Crystal; Case; Method; Remark; Result
CO-precovered Mo(321) (7.2 CO per nm²) with adsorbed MoF6; simulation cell of 1.11 nm² in the surface plane; rev-vdW-DF2; "the layer rearranges into a higher form than its reference, and a lower one may exist; an adsorbed state may be short-lived"; "net Bader charge of the adsorbate -1.18 e; change in surface work function after adsorption 0.50 eV; ω_max of the adsorbate (harmonic) 690 1/cm"
RhCl(PF3)2 on Rh(111) with 5.1 preadsorbed O atoms per nm²; simulation cell of 1.57 nm² in the surface plane; rev-vdW-DF2; -; "net Bader charge of the adsorbate -0.06 e; change in surface work function after adsorption -0.12 eV; ω_max of the adsorbate (harmonic) 863 1/cm"
SiH3 adsorbed on Si-terminated CoSi2(111) precovered with 2.7 (Cp) per nm²; 1.49 nm² cell; rev-vdW-DF2; the search may have missed a lower arrangement of the layer; "net Bader charge of the adsorbate -0.05 e; change in surface work function after adsorption 0.34 eV; ω_max of the adsorbate (harmonic) 2080 1/cm"
SiCl2 adsorbed on Si(111), with one H on each top Si atom; coverage 0.87 per nm², intact; r2SCAN+rVV10; -; "net Bader charge of the adsorbate -0.04 e; vacuum level shift upon adsorption 0.50 eV"
RuH* on Al/Ru-terminated RuAl(110); -; rev-vdW-DF2; -; "net Bader charge of the adsorbate -0.57 e; work function change upon adsorption at one adsorbate per 1.01 nm² -0.18 eV; ω_max of the adsorbate (harmonic) 1795 1/cm"
Co(CH2CHCH2)(CO)3 on Co/Si-terminated CoSi(100) with 5.1 preadsorbed CH3 per nm²; simulation cell of 1.56 nm² in the surface plane; rev-vdW-DF2; -; "net Bader charge of the adsorbate -0.87 e; change in surface work function after adsorption 0.41 eV; ω_max of the adsorbate (harmonic) 3128 1/cm"
CCHCHCHC adsorbed on Al-terminated D023-ZrAl3(110); -; rev-vdW-DF2; -; "net Bader charge of the adsorbate -3.35 e; work function change upon adsorption at one adsorbate per 1.47 nm² -0.14 eV; ω_max of the adsorbate (harmonic) 3062 1/cm"
AlH(CH3)2 adsorbed on Al/Ni-terminated NiAl(110) precovered with 2.4 dmap per nm²; 1.64 nm² cell, dmap: 1-dimethylamino-2-propoxide; rev-vdW-DF2; "the layer rearranges into a higher form than its reference, and a lower one may exist; an adsorbed state may be short-lived; the layer has a lower arrangement that the search missed"; "net Bader charge of the adsorbate 0.23 e; change in surface work function after adsorption 0.37 eV; ω_max of the adsorbate (harmonic) 3026 1/cm"
OH adsorbed on Ir(211) precovered with 12.8 F per nm²; 1.09 nm² cell; rev-vdW-DF2; the layer rearranges into a higher form than its reference, and a lower one may exist; "net Bader charge of the adsorbate -0.27 e; change in surface work function after adsorption -0.04 eV; ω_max of the adsorbate (harmonic) 2604 1/cm"
HCN on Al/Co-terminated CoAl(110) with 2.2 preadsorbed I atoms/nm²; simulation cell of 0.91 nm² in the surface plane; rev-vdW-DF2; -; "net Bader charge of the adsorbate -1.36 e; change in surface work function after adsorption -0.24 eV; ω_max of the adsorbate (harmonic) 2983 1/cm"
SiH2Cl at Si-terminated WSi2(112) (tetragonal polymorph) precovered by 4.8 CH3 per nm²; simulation cell of 1.24 nm² in the surface plane; rev-vdW-DF2; "the surface itself rearranges; the layer rearranges into a higher form than its reference, and a lower one may exist"; "net Bader charge of the adsorbate -0.31 e; change in surface work function after adsorption 0.38 eV; ω_max of the adsorbate (harmonic) 2063 1/cm"
Mo(NH3)I3 adsorbed on Mo/N-terminated β-Mo2N(001); -; rev-vdW-DF2; "close to its periodic image, so may depend on the cell's size; some starts fell apart, so it may be short-lived"; "net Bader charge of the adsorbate -0.59 e; work function change upon adsorption at one adsorbate per 1.08 nm² -0.53 eV; ω_max of the adsorbate (harmonic) 3408 1/cm"
MoCl5* on Si-terminated Mo3Si(110) precovered with 8.9 Si*/nm²; simulation cell of 1.35 nm² in the surface plane; rev-vdW-DF2; it may split as it lands; "net Bader charge of the adsorbate -1.45 e; change in surface work function after adsorption 0.73 eV; ω_max of the adsorbate (harmonic) 377 1/cm"
Ru(PhEt)(chd) adsorbed on Ru(10-15) precovered with 5.9 NH per nm²; 1.69 nm² cell, PhEt: ethylbenzene, chd: 1,3-cyclohexadiene; rev-vdW-DF2; "a bond is so stretched that an adsorbate may be little more than its pieces; the layer rearranges into a higher form than its reference, and a lower one may exist; an adsorbate's ring lies on the surface, and has nearly left its metal; it may split as it lands; the search may have missed a lower arrangement of the layer"; "net Bader charge of the adsorbate -0.81 e; change in surface work function after adsorption -0.32 eV; ω_max of the adsorbate (harmonic) 3079 1/cm"
MeOH adsorbed on GaAs(100)-(2×2), ending in As dimers with one H each; molecularly adsorbed at 0.78 per nm²; r2SCAN+rVV10; -; "net Bader charge of the adsorbate -0.05 e; vacuum level shift upon adsorption -0.25 eV"
N2H4 on pristine cubic (bixbyite) Y2O3(111); molecularly adsorbed at 0.52 per nm²; r2SCAN+rVV10; -; "net Bader charge of the adsorbate 0.00 e; vacuum level shift upon adsorption -0.47 eV"
SiH2(NEt2)2 adsorbed on hydroxylated bixbyite In2O3(111), with 3.4 bridging OH per nm²; molecularly adsorbed at 0.56 per nm²; r2SCAN+rVV10; "at best metastable, as a reacted form is lower in r2SCAN+rVV10; a bond of the surface opens"; "net Bader charge of the adsorbate 0.27 e; vacuum level shift upon adsorption -0.10 eV"
Ti(N(CH3)2)4 adsorbed on Si-terminated C54-TiSi2(111) precovered with 3.9 N(CH3)2 per nm²; simulation cell of 1.82 nm² in the surface plane; rev-vdW-DF2; the search may have missed a lower arrangement of the layer; "net Bader charge of the adsorbate 0.00 e; change in surface work function after adsorption -0.01 eV; ω_max of the adsorbate (harmonic) 3013 1/cm"
CF2 adsorbed on GaN(10-10), with one NH2 on each top Ga and one H on each top N; coverage 1.01 per nm², intact; r2SCAN+rVV10; at best metastable, as a reacted form is lower in r2SCAN+rVV10; "net Bader charge of the adsorbate -0.32 e; vacuum level shift upon adsorption 0.61 eV"
CH3 adsorbed on Si-terminated MnP-type RhSi(011) (axes b < a < c) precovered with 12.6 Si per nm²; 1.58 nm² cell; rev-vdW-DF2; the search may have missed a lower arrangement of the layer; "net Bader charge of the adsorbate -0.62 e; change in surface work function after adsorption -0.14 eV; ω_max of the adsorbate (harmonic) 3025 1/cm"
Ir(CH2CCH2)/IrSi(011) (b < a < c setting, Si-terminated) with 16.5 Si/nm² preadsorbed; simulation cell of 1.57 nm² in the surface plane; rev-vdW-DF2; the surface itself rearranges; "net Bader charge of the adsorbate -1.82 e; change in surface work function after adsorption -0.35 eV; ω_max of the adsorbate (harmonic) 3122 1/cm"
Hf(CH3OH)(MeCp)2(NH2) adsorbed on Hf/N-terminated HfN(100); -; rev-vdW-DF2; some starts fell apart, so it may be short-lived; "net Bader charge of the adsorbate -0.48 e; work function change upon adsorption at one adsorbate per 1.54 nm² -0.33 eV; ω_max of the adsorbate (harmonic) 3417 1/cm"
H2 adsorbed on H-terminated 4H-SiC(0001), with one H on each top Si atom; molecularly adsorbed at 1.02 per nm²; r2SCAN+rVV10; -; "net Bader charge of the adsorbate 0.00 e; vacuum level shift upon adsorption 0.00 eV"
SiF4 adsorbed on Ru/Si-terminated CsCl-type RuSi(110) precovered with 12.3 F per nm²; 0.97 nm² cell; rev-vdW-DF2; "the surface itself rearranges; the layer rearranges into a lower form than its reference; an adsorbed state may be short-lived; the layer has a lower arrangement that the search missed; may include a further rebuilding of the surface"; "net Bader charge of the adsorbate 0.00 e; change in surface work function after adsorption -0.23 eV; ω_max of the adsorbate (harmonic) 1004 1/cm"
SiH2I adsorbed on Si-terminated tetragonal MoSi2(112) precovered with 9.7 CO per nm²; 1.24 nm² cell; rev-vdW-DF2; "the surface itself rearranges; an adsorbed state may be short-lived; the layer has a lower arrangement that the search missed; may include a further rebuilding of the surface"; "net Bader charge of the adsorbate 0.19 e; change in surface work function after adsorption -0.27 eV; ω_max of the adsorbate (harmonic) 2209 1/cm"
SiCl4 at Ni-terminated Ni2Si(100) (δ phase, b < a < c axis convention) precovered by 5.7 Cl per nm²; simulation cell of 1.05 nm² in the surface plane; rev-vdW-DF2; -; "net Bader charge of the adsorbate 0.04 e; change in surface work function after adsorption -0.63 eV; ω_max of the adsorbate (harmonic) 612 1/cm"
Si3H8/PtSi(011) (b < a < c setting, Si-terminated) with 15.8 Si/nm² preadsorbed; simulation cell of 1.58 nm² in the surface plane; rev-vdW-DF2; the search may have missed a lower arrangement of the layer; "net Bader charge of the adsorbate -0.05 e; change in surface work function after adsorption -0.06 eV; ω_max of the adsorbate (harmonic) 2151 1/cm"
CH3C(CH)O on the (111) surface of platinum; -; rev-vdW-DF2; -; "net Bader charge of the adsorbate -0.17 e; work function change upon adsorption at one adsorbate per 1.29 nm² -0.84 eV; ω_max of the adsorbate (harmonic) 3063 1/cm"
PH3 adsorbed on the clean NiO(100) surface; molecularly adsorbed at 0.73 per nm²; r2SCAN+rVV10; no Hubbard U; "net Bader charge of the adsorbate 0.12 e; vacuum level shift upon adsorption -0.41 eV; absolute Hirshfeld spin moment of the adsorbate 0.07 μ_B"
Ti(NMe2)4 adsorbed on fluorinated β-Ga2O3(010), with 2.9 terminal F and 8.7 bridging F per nm²; coverage 0.73 per nm², intact; r2SCAN+rVV10; the surface is metastable, as it has a lower form; "net Bader charge of the adsorbate 0.49 e; vacuum level shift upon adsorption -1.89 eV"
atomic I adsorbed on Si-terminated NiSi2(111) precovered with 6.1 I per nm²; simulation cell of 1.15 nm² in the surface plane; rev-vdW-DF2; -; "net Bader charge of the adsorbate -0.39 e; change in surface work function after adsorption -0.12 eV; ω_max of the adsorbate (harmonic) 129 1/cm"
C2H5 adsorbed on the Al-terminated Ni2Al3(10-11) surface; -; rev-vdW-DF2; -; "net Bader charge of the adsorbate -0.75 e; work function change upon adsorption at one adsorbate per 1.21 nm² 0.01 eV; ω_max of the adsorbate (harmonic) 2960 1/cm"